Simulation summary

crystal; case; theory; remark; result
cubic Laves phase EuPt2; (100) face, outermost layer half a plane of Pt, subsurface Eu; r2SCAN; -; tensile surface stress τ averaged over in-plane directions 1.7 N/m
baddeleyite (ZrO2); pair made of Si incorporated on the Zr sublattice and a vacancy on the Zr sublattice; r2SCAN; "the host may rearrange around Si_Zr–v_Zr(0); Si_Zr–v_Zr(-4) may not be converged"; transition level ε(0/4-) measured from the VBM 0.93 eV